Calculated properties

With DFT-HSE06, we obtain for wurtzite SiGe (space group P63mc) (+1% biaxial strain in the (0001) plane) a computed minimum direct band gap of 0.941 eV.

Calculations on Al2InPAs2 (space group #44) (+2.4% biaxial strain in the (010) plane) with GW (G0W0 from PBE) yield a computed minimum direct band gap of 1.655 eV.

Calculations on Ba2TiSnO6 (space group Pmm2) (+1.5% uniaxial strain along [001]) with DFT-HSE06 yield a computed minimum direct band gap of 3.680 eV.

With GW (G0W0 from PBE), we obtain for PbSiS4 (space group #115) (on the lattice of GeSiS4) a computed minimum direct band gap of 1.281 eV.